First-principles data

DFT-PBEsol gives a RhPtNiAl3(110) slab (space group P4mm) (film 8.3 angstroms in thickness) a D(E) averaged from about 0.2 eV below to about 0.2 eV above E_F of 0.475 states/eV per atom.
DFT-PBEsol gives the (110) surface of LaY3Ag2 (space group P4/mmm) (5.1 Å film) a D(E) averaged from about 0.2 eV below to about 0.2 eV above E_F of 1.286 states/eV per atom.
DFT-HSE06 gives the (100) surface of SrAu3Si2 (space group C2/m) (14.6 Å film) (remark: doubtful) a D(E) averaged from about 0.2 eV below to about 0.2 eV above E_F of 0.218 states/eV per atom.
DFT-PBEsol gives a Ni2MnGa(100) slab (space group I4/mmm) (film 5.6 angstroms in thickness) a D(E) averaged from about 0.2 eV below to about 0.2 eV above E_F of 0.660 states/eV per atom, a spin polarization around the Fermi energy of -33.51 % and a largest local magnetic moment (spin contribution) of 3.678 μB.
DFT (LDA) predicts that a thin (0001)-oriented layer of Ru2Co5 (t_film ≈ 14 Å, surface ∥ parent {111}_cubic) has a D(E) averaged from about 0.2 eV below to about 0.2 eV above E_F of 1.493 states/eV per atom, a spin polarization around the Fermi energy of -33.34 % and a largest local magnetic moment (spin contribution) of 1.648 μB.
DFT-r2SCAN gives a TaZn8(100) slab (space group I4/mmm) (film 12.3 angstroms in thickness) a D(E) averaged from about 0.2 eV below to about 0.2 eV above E_F of 0.355 states/eV per atom.
GAM gives V4Co5 (space group I4/mmm) a D(E) averaged from about 0.2 eV below to about 0.2 eV above E_F of 1.220 states/eV per atom.
optB86b-vdW predicts that a 2D sheet of LaAuSTe (space group R-3m) (layer count 1) has a D(E) averaged from about 0.2 eV below to about 0.2 eV above E_F of 0.036 states/eV per atom.